crystal; space group; theory; stiffness matrix element C44 [GPa]; VRH Poisson's ratio
BaFLaS2; P4/nmm, tetragonal; PET-MAD-S 1.6 (machine-learned potential); 12.95; 0.323